formula, system, functional, remark, result
"thermal ALD of Ni2Si on Ni-terminated δ-Ni2Si(100) (axes b < a < c) from Ni(dmap)2, then Si2Cl6, then H2", "doses: 10 Pa for 2 s then 100 Pa for 10 s then 100 Pa for 10 s, with 5 s purges, dmap: 1-dimethylamino-2-propoxide", a mean-field microkinetic model on r2SCAN+rVV10//rev-vdW-DF2 (worse than guessing on published processes), "this model missed its lab check; growth from the precursor alone may be false; the model has no sink for the precursor's carbon, so any that stays limits growth; some by-products' volatility is assumed; no growth of Ni2Si, with solid SiO2 favoured; that may be false, as this functional puts deposition too far uphill; not yet steady", net growth per cycle (GPC) of Ni at 100 °C 0.00 atoms/nm²; net growth per cycle (GPC) of Si at 100 °C 0.00 atoms/nm²
"thermal ALD of NiSi2 on Si-terminated NiSi2(111) from NiCp2, then SiH2Cl2", "doses: 10 Pa for 2 s then 100 Pa for 10 s, with 5 s purges", a mean-field microkinetic model on optB88-vdW//rev-vdW-DF2 (worse than guessing on published processes), "this model missed its lab check; growth from the precursor alone may be false; the model has no sink for the precursor's carbon, so any that stays limits growth; some by-products' volatility is assumed; saturation is unsure, as dense layers rebuild the surface; no growth of NiSi2, with solid C favoured; that may be false, as this functional puts deposition too far uphill; not yet steady", net growth per cycle (GPC) of Ni at 300 °C 0.0062 atoms/nm²; net growth per cycle (GPC) of Si at 300 °C 0.00 atoms/nm²
"thermal ALD of NiSi on Ni/Si-terminated NiSi(111) from Ni(iPr-amd)2, then SiH2I2", "doses: 10 Pa for 2 s then 100 Pa for 10 s, with 5 s purges, iPr-amd: N,N'-diisopropylacetamidinate", a mean-field microkinetic model on optB88-vdW//rev-vdW-DF2 (worse than guessing on published processes), "this model missed its lab check; growth from the precursor alone may be false; the precursor already loosens a ligand as it lands; the model has no sink for the precursor's carbon, so any that stays limits growth; some by-products' volatility is assumed; no growth of NiSi, with solid SiC favoured; that may be false, as this functional puts deposition too far uphill; not yet steady", net growth per cycle (GPC) of Ni at 100 °C 0.0071 atoms/nm²; net growth per cycle (GPC) of Si at 100 °C 0.0075 atoms/nm²; net growth per cycle (GPC) of Ni at 300 °C 0.0067 atoms/nm²; net growth per cycle (GPC) of Si at 300 °C 0.013 atoms/nm²